Computed values

NaZnSbF in P4/nmm by the learned potential PET-MAD, at its own relaxed structure and not DFT's -> volume in a learned potential, at its own relaxed structure 22.03 Å³ per atom, formation energy in a learned potential, at its own relaxed structures -1.263 eV per atom, energy above rivals in a learned potential, at its own relaxed structures 260 meV per atom
NaAg₂Ca₃O₆ in Cm by the learned potential PET-MAD, at its own relaxed structure and not DFT's -> volume in a learned potential, at its own relaxed structure 13.44 Å³ per atom, formation energy in a learned potential, at its own relaxed structures -1.880 eV per atom, energy above rivals in a learned potential, at its own relaxed structures 48 meV per atom
rhodium dihydride in R-3m by the learned potential PET-MAD, at its own relaxed structure and not DFT's -> volume in a learned potential, at its own relaxed structure 6.84 Å³ per atom, formation energy in a learned potential, at its own relaxed structures 0.080 eV per atom, energy above rivals in a learned potential, at its own relaxed structures 80 meV per atom
LiCa3Ir2Sn3 in P-62m by the learned potential PET-MAD, at its own relaxed structure and not DFT's -> volume in a learned potential, at its own relaxed structure 22.61 Å³ per atom, formation energy in a learned potential, at its own relaxed structures -0.553 eV per atom, energy above rivals in a learned potential, at its own relaxed structures 106 meV per atom
PdBe₃ in Pm-3n by the learned potential PET-MAD, at its own relaxed structure and not DFT's -> volume in a learned potential, at its own relaxed structure 9.95 Å³ per atom, formation energy in a learned potential, at its own relaxed structures -0.219 eV per atom, energy above rivals in a learned potential, at its own relaxed structures 178 meV per atom
KNa2PdBi4 in P4/nmm by the learned potential PET-MAD, at its own relaxed structure and not DFT's -> volume in a learned potential, at its own relaxed structure 30.27 Å³ per atom, formation energy in a learned potential, at its own relaxed structures -0.340 eV per atom, energy above rivals in a learned potential, at its own relaxed structures 58 meV per atom
La₃Ge₂Br₃ in C2/m by the learned potential PET-MAD, at its own relaxed structure and not DFT's -> volume in a learned potential, at its own relaxed structure 30.24 Å³ per atom, formation energy in a learned potential, at its own relaxed structures -1.648 eV per atom, energy above rivals in a learned potential, at its own relaxed structures 25 meV per atom
CsLaGeTe₄ in P2₁ by the learned potential PET-MAD, at its own relaxed structure and not DFT's -> volume in a learned potential, at its own relaxed structure 40.13 Å³ per atom